Calculated properties

Ca3SeSi3 (Cmmm, orthorhombic)
functional: DFT-r2SCAN
highest Γ-point phonon frequency of the simulation cell: 644.1 1/cm

Na3LiH4Se4 (P1, triclinic)
functional: DFT-r2SCAN
mean atomic volume: 23.2 Å³ per atom